Simulation summary

| Compound | Symmetry | Functional | Volume [Å³ per atom] |
|---|---|---|---|
| Mg3AuCd3Ga2 | P-62m | r²SCAN | 19.9 |